{"compound": "rhombohedral NaLiBi2Te2Se2", "space_group": "R-3m", "system": "(01-18) facet", "method": "r²SCAN+rVV10", "E_surf [J/m²]": 0.39}
{"compound": "tetragonal NaSrTeF", "space_group": "P4/nmm", "method": "r²SCAN", "volume [Å³/atom]": 24.8}
{"compound": "tetragonal Cs2Rb6K6Si4Te3F24", "space_group": "I4mm", "method": "r²SCAN", "density ρ [g/cc]": 3.24, "energy relative to competing phases [meV atom⁻¹]": 4, "E_coh [eV per atom]": 4.26}
{"compound": "orthorhombic TiVB3", "space_group": "Cmcm", "method": "GGA-PBEsol", "density ρ [g/cc]": 5.09, "energy relative to competing phases [meV atom⁻¹]": 18, "DOS at EF [per eV per atom]": 0.16}
{"compound": "NbO(AsO4)", "space_group": "P212121", "method": "HSE", "computed band-gap energy [eV]": 4.30}
{"compound": "monoclinic K2PbSnBr2Cl4", "space_group": "P2_1/m", "method": "r²SCAN+rVV10", "density ρ [g/cc]": 4.04, "energy relative to competing phases [meV atom⁻¹]": 12, "E_coh [eV per atom]": 3.27}
{"compound": "orthorhombic Mg3Zn7Te2O16", "space_group": "C222_1", "method": "r²SCAN", "enthalpy of formation [eV per atom]": -1.82}
{"compound": "Sc4Nb4F27", "space_group": "P-1", "method": "r²SCAN", "incompressibility [GPa]": 52}
{"compound": "Ag", "space_group": "P-31m", "method": "r²SCAN+rVV10", "incompressibility [GPa]": 96, "lab value": "Ag (fcc, Fm-3m): bulk modulus = 103.6 GPa (298 K)"}
{"compound": "monoclinic ZnAlTaO5", "space_group": "Cc", "method": "r²SCAN", "volume [Å³/atom]": 10.3}
{"compound": "SrRuSn2", "space_group": "Cmcm", "system": "(010) surface, slab: large", "method": "RPBE", "hydrogen adsorption energy calculated with the RPBE functional [eV]": -0.13, "energy of adsorption of CH3 (GGA-RPBE) [eV]": 0.81, "E_ads(H) − E_ads(CH3) (RPBE) [eV]": -0.94}
{"compound": "triclinic Mg2HfSn3I14", "space_group": "P1", "method": "HSE", "computed direct band gap [eV]": 2.38, "density ρ [g/cc]": 4.39}
{"compound": "triclinic Ag3SF", "space_group": "P1", "method": "r²SCAN+rVV10", "computed band-gap energy [eV]": 0.40}
{"compound": "ZnBeSi2N4", "space_group": "Pmn21", "method": "HSE", "volume [Å³/atom]": 9.2}
{"compound": "cubic Pb7SnTe8", "space_group": "Fm-3m", "system": "V_Te^0, tellurium-rich environment", "method": "r²SCAN+rVV10", "E_form [eV]": 2.34}
{"compound": "triclinic MgMn4N5", "space_group": "P1", "method": "r²SCAN", "shear modulus μ [GPa]": 50, "Young's modulus [GPa]": 134}
{"compound": "monoclinic MgNb35N18", "space_group": "Cm", "system": "(3 1 0) facet", "method": "r²SCAN", "E_surf [J/m²]": 2.78}
{"compound": "monoclinic Bi15Te22", "space_group": "Cm", "method": "r²SCAN+rVV10", "density ρ [g/cc]": 6.38, "energy relative to competing phases [meV atom⁻¹]": 74, "E_coh [eV per atom]": 2.72, "DOS at EF [per eV per atom]": 0.17}
{"compound": "cubic Ni9Cu3Zn4N4", "space_group": "Pm-3m", "method": "r²SCAN", "volume [Å³/atom]": 10.6}
{"compound": "monoclinic Mn3FeAl2Ta2N8", "space_group": "Pc", "method": "HSE", "computed band-gap energy [eV]": 2.72}
{"compound": "tetragonal CrB", "space_group": "I4_1/amd", "method": "r²SCAN", "shear modulus μ [GPa]": 244, "Young's modulus [GPa]": 562}
{"compound": "TaS2Cl2", "space_group": "C2/m", "system": "(001) surface", "method": "r²SCAN+D4", "E_surf [J/m²]": 0.10}
{"compound": "monoclinic Mg11V10O21", "space_group": "Cm", "system": "Vac_Mg^0, magnesium-rich environment", "method": "r²SCAN", "E_form [eV]": 1.08}
{"compound": "cubic Ru2GaAl", "space_group": "Fm-3m", "method": "r²SCAN", "incompressibility [GPa]": 226}
{"compound": "orthorhombic Ga4Al2O7", "space_group": "Cmc2_1", "method": "HSE", "volume [Å³/atom]": 14.0}
{"compound": "trigonal Sc4N3H3", "space_group": "P-3m1", "method": "r²SCAN", "density ρ [g/cc]": 3.59, "energy relative to competing phases [meV atom⁻¹]": 126, "E_coh [eV per atom]": 5.17}
{"compound": "tetragonal La6Cu5Sb8", "space_group": "I-4", "system": "(0 0 1) facet", "method": "GGA-PBEsol", "E_surf [J/m²]": 0.94}
{"compound": "orthorhombic Sr2LuCu4O8", "space_group": "Cmmm", "method": "r²SCAN", "volume [Å³/atom]": 12.5}
{"compound": "monoclinic SrMgSi2O6", "space_group": "C2/c", "system": "(1 3 -1) facet", "method": "r²SCAN", "E_surf [J/m²]": 1.07}
{"compound": "cubic Y4SbAs3", "space_group": "Pm-3m", "method": "r²SCAN+rVV10", "enthalpy of formation [eV per atom]": -1.68}
{"compound": "cubic Lu3Ru4Ge13", "space_group": "Pm-3n", "method": "GGA-PBEsol", "computed band-gap energy [eV]": 0.00, "lab value": "band gap = 0 eV (cP40 (Pr3Rh2Sn13 type), a metal, no gap)"}
{"compound": "cubic BaF2", "space_group": "Fm-3m", "method": "HSE", "computed direct band gap [eV]": 8.95, "lab value": "smallest direct gap = 11.0 eV (fluorite, single crystal, Γ15-Γ1 interband transition, above exciton peak, reflection spectra)"}